{"compound": "α-cristobalite SiO2(101) with 4.9 single silanols per nm²", "system": "etch step (*O)3Si(OH) + HF(g) + HF(g) → (*O)3SiF + HF(g) + H2O(g) (HF replacing OH, with a second HF as the proton's relay), 1.63 nm² cell", "method": "ωB97M-V//r²SCAN+rVV10 with a CCSD(T) cluster correction", "remark": "r2SCAN+rVV10 missed its lab check on barriers", "activation barrier (from the adsorbed state) [eV]": 0.96, "transition-state energy (relative to the separated reactants) [eV]": 0.00, "reverse barrier (from the adsorbed products) [eV]": 1.53, "overall barrier (largest rise from any state to a later one, desorption included) [eV]": 1.20}
{"compound": "bare Si(100) slab with p(2×2) dimer buckling", "system": "surface Si atom (bonded to 3 Si, and to Si of the adsorbate; 0.4 Å below the adsorbate-free surface's top heavy atom; one of 2 alike) beside intact adsorbed SiH2, surface coverage 0.85 nm⁻²", "method": "r²SCAN+rVV10", "shortest bond length Si-Si [Å]": 2.35, "longest bond length Si-Si [Å]": 2.43, "bond length Si-Si (to the adsorbate) [Å]": 2.32}
{"compound": "Cl on O's site in amorphous InGaZnO4", "system": "mean over sites, Fermi level at the conduction band minimum, against ½Cl2 and ½O2", "method": "HISS", "remark": "a learned potential made the glass; not checked against measurements; some of its traps are shallow in r2SCAN, and may ionise in a larger cell", "formation energy (charge -1) [eV]": 3.05}
{"compound": "hydroxylated (0001) surface of α-Al2O3 with a bridging OH density of 15.3 nm⁻²", "system": "C atom (in C2H6Al; bonded to 3 H and Al; one of 2 alike) of the adsorbed product of the step O-SiMe3* + AlMe3 → O-AlMe2* + SiMe4 (earlier: SiMe3(NMe2) binds at O-H and loses NMe2 as HNMe2), surface coverage 0.73 nm⁻²", "method": "r²SCAN+rVV10", "remark": "the product may have lower forms", "shortest bond length C-H [Å]": 1.09, "longest bond length C-H [Å]": 1.10, "bond length C-Al [Å]": 1.99, "height above the adsorbate-free surface's top heavy atom [Å]": 2.6}
{"compound": "isolated neutral Cs–Cs atom pair", "system": "lowest electronic state found, relative to the separated-atom limit", "method": "scalar-relativistic Hartree-Fock", "remark": "not checked against measurements", "interaction energy (0.8 Å apart) [eV]": 846.8, "interaction energy (0.9 Å apart) [eV]": 555.8, "interaction energy (1 Å apart) [eV]": 375.6, "interaction energy (1.1 Å apart) [eV]": 263.2, "interaction energy (1.2 Å apart) [eV]": 189.9, "interaction energy (1.3 Å apart) [eV]": 139.8}
{"compound": "the gas-phase dissociative electron attachment e⁻ + SiHMe(OEt)2 → SiH(OEt)2⁻ + CH3", "method": "r²SCAN-D4//ωB97X-D3(BJ)", "remark": "not checked against measurements", "thermochemical threshold energy at 0 K [eV]": 2.58}
{"compound": "Ru on W's site in amorphous W39Si23N38", "system": "mean over sites", "method": "r2SCAN", "remark": "a learned potential made the glass", "Bader charge of Ru [e]": -0.17, "Bader volume of Ru [Å³]": 16.7, "magnetic moment of Ru [μB]": 0.0, "distance from Ru to its nearest atom [Å]": 2.06}
{"compound": "a-SiOₓ (x = 1.5, Si44O66 model)", "system": "reaction Si-Si + HF → Si-F + H-Si of one molecule with one Si-Si bond, bond with min. ETS among those tested", "method": "r²SCAN on r²SCAN+rVV10 geometries", "remark": "barely checked against measurements; the glass is a bond-switching model; probably about 0.2 eV too low, to judge by coupled cluster on molecules", "activation barrier (from the molecule's lowest state beside the bond) [eV]": 0.98}
{"compound": "OH-terminated amorphous HfO2 (6.7 nm⁻² initially) after OH-to-F exchange of 3.3 nm⁻²", "system": "in-plane supercell area: 1.20 nm2", "method": "r²SCAN+rVV10", "remark": "a rebuilt layer, which a real surface needn't reach; from a provisional projection; one patch of a glass that a learned potential made", "mean ICOHP of the intact back bonds to O before the modification (surface Hf bonded to 2 F of the added atoms) [eV]": -5.00, "mean ICOHP of the intact back bonds to O after the modification (surface Hf bonded to 2 F of the added atoms) [eV]": -5.07}
{"compound": "the aqueous cleavage of the In-N bond of [In(OH)3-NH2]⁻ (a cluster model of InN in an alkali) by HF", "system": "3 further explicit waters, etchant at 1 mol/L, a path on which the metal first binds the new group", "method": "LC-ωPBE-D3(BJ)/SMD//B3LYP-D4", "remark": "this method missed its lab check; the change with temperature is unreliable; the metal has fewer neighbors than in many solids, so may react far more easily than its film; the metal may hold too few waters; ωB97M-V's barriers on metals are below measured ones", "log10 of the Eyring rate per bond in s⁻¹ (80 °C, 1 mol/L of etchant)": 7.1}
{"compound": "bare Cu(111) slab", "system": "Cl atom (in ClSn; bonded to Sn, and to 2 Cu of the surface) of reacted SnCl4 (split into Cl2Sn (on Cu) and 2 × Cl (on Cu)), surface coverage 1.14 nm⁻²", "method": "RPBE ΔSCF on r²SCAN+rVV10 geometries", "remark": "its lab check passed, but had no case like this; other products may be lower", "core-level Cl 2p3/2 binding energy (from the Fermi level, calibrated to one measured line) [eV]": 198.33}
{"compound": "amorphous Si3N4 with 4.3×10¹⁴ cm⁻² NH2 and 4.3×10¹⁴ cm⁻² NH", "system": "reaction N-H* + Hf(OtBu)4 → N-Hf(OtBu)3* + tBuOH (Hf(OtBu)4 = tetrakis(tert-butoxo)hafnium) at a full inhibitor layer of acetic acid (bound by AcOH + NH2* → C2H3O2* + NH3; 4.3 per nm²), 1.16 nm² periodic slab model", "method": "rev-vdW-DF2//r²SCAN+rVV10", "remark": "not checked against measurements; crowded by its periodic images; from a constrained structure, not a true saddle; its edge-sharing tetrahedra may be unusually reactive; one patch of a glass that a learned potential made; the slab has a lower form", "activation barrier (from the adsorbed state) [eV]": 2.75}